NaInF$_{4}$ (R$\bar{3}$m); PBEsol+D3(BJ); ΔE$_{f}$ -2.62 eV atom⁻¹
TlVP2Br2 (P-6m2), on the lattice of InVP2Br2; vdW-DF2; average DOS within approximately ±0.2 eV of the Fermi level 0.484 states/eV per atom